a free pair of neutral chromium and technetium atoms (lowest electronic state found, head-on collision, by centre-of-mass energy) was studied in scalar-relativistic Hartree-Fock (remark: not checked against measurements), where its r$_{min}$(E = 10 eV) equals 1.558 angstrom, its r$_{min}$(E = 30 eV) equals 1.264 angstrom, its r$_{min}$(E = 100 eV) equals 1.005 angstrom, its r$_{min}$(E = 300 eV) equals 0.798 angstrom, its r$_{min}$(E = 1000 eV) equals 0.594 angstrom and its r$_{min}$(E = 3000 eV) equals 0.4109 angstrom.
a Ga vacancy near the interface of Al2O3 on GaN(0001) (6.1 Å into the GaN from interface 1, the Ga face, (0001), of GaN against Al2O3, at a site bonded to 4 N) was studied in DFT-HSE06 (remark: one site in one model; a metastable level; the defect moves or rebonds away from this site; not converged with the cell's size; a broken-symmetry spin state; this method missed its lab check; includes rebonding), where its optical (vertical) defect level for charge +2 → +1, referenced to the valence band edge of GaN equals 2.89 eV, its relaxation energy after the vertical transition from charge +2 to +1 equals 1.57 eV and its ΔQ (+2/+1) equals 12.2 amu^½ Å.
Within B2GP-PLYP-D3(BJ)//ωB97X-D3(BJ), the reaction Nb(SiH$_3$)F$_4$(g) + e⁻ → Nb(SiH$_3$)F$_3$⁺(g) + F(g) + 2e⁻ (remark: not checked against measurements; a ground state's spin is unsure) is found to have a thermodynamic threshold (T = 0 K) of 13.06 eV.
Within transition-state theory on r²SCAN+rVV10 (no better than guessing on published processes), the initial uptake of tricarbonyl(trimethylenemethane)ruthenium after the inhibitor aniline (100 Pa; a full layer wherever it stays) on bare Ru(0001) versus α-cristobalite SiO2(101) with 4.9 Si-H per nm² (precursor at 10 Pa) (remark: this method missed its lab check on sticking probabilities; first steps on ideal surfaces, not a film's selectivity; this approach missed its lab check on selectivity; uptake on H-terminated cristobalite may be too high; uptake on Ru(0001) may be too high) is found to have a log10 of the uptake rate on Ru(0001) over that on H-terminated cristobalite (150 °C) of 21.7, a log10 of the uptake rate on Ru(0001) over that on H-terminated cristobalite (250 °C) of 18.1 and a log10 of the uptake rate on Ru(0001) over that on H-terminated cristobalite (350 °C) of 15.7.
Within DFT-HSE06, the $\mathrm{Na_{i}}$ defect in Si$_2$CN$_4$ in Aea2 is found to have a nearest-neighbour Na–N distance, charge state +1 of 2.42 angstrom.
the gas-phase dissociative electron attachment e⁻ + CH2ClBr → CH2Cl + Br⁻ was studied in PBE0-D3(BJ)//ωB97X-D3(BJ) (remark: not checked against measurements), where its thermodynamic threshold (T = 0 K) equals -0.59 eV.
Within rev-vdW-DF2, the band of the Mo-O stretch of O bonded to Hf and Mo (the higher in wavenumber of 2 such; one mode per cell) at the reacting site after the step MoO2Cl2 → MoO2Cl* + Cl* on clean monoclinic HfO$_2$($\bar{1}$11) surface (1.3 nm² cell) (remark: the product may have lower forms) is found to have a mean bond distance of the stretching bonds of 1.730 angstrom.
Within optB88-vdW//rev-vdW-DF2, the elementary step CH$_3$C(C)C(CH)(CH$_3$)O* + O* → CH$_3$C(C)C(C)(CH$_3$)O* + OH* on Ru(0001) (remark: the same calculation in rev-vdW-DF2 missed its lab check) is found to have an activation barrier from reactants adsorbed at infinite separation of 1.53 eV.